DFT results

compound & system & method & remark & quadrupole coupling C_Q of ¹⁷O [MHz] & field-gradient asymmetry η \\
\hline
amorphous ternary oxide containing indium and gallium in a mole ratio of 1 to 2 & O atom (bonded to 1 In and 2 Ga; 3.44 Å from the defect) at interstitial H (charge +1; as a hydroxyl; nearest metals Ga at 2.3 Å, Ga at 2.7 Å, In at 2.7 Å, Ga at 2.8 Å and Ga at 2.9 Å) & DFT-r2SCAN & such values missed their lab check; a learned potential made the glass; includes a lasting rearrangement of the glass & 4.99 & 0.29 \\